Computed values

DFT-r2SCAN gives the silicon–fluorine complex (Si_Ga–F_i) in monoclinic GaInO4Zn (P2/m) (ordered cation arrangement, net magnetization 1 μB (q = +1), 0 μB (q = 0), local-minimum rather than ground-state structure for q = 0) (remark: the same atoms are lower as another defect; one vibration describes it poorly; one charge would lose its carrier to a band; such barriers missed their lab check, and real ones can be far lower) a classical electron-capture energy barrier from the crossing of the configuration-coordinate curves, initial charge +1 of 0.15 eV.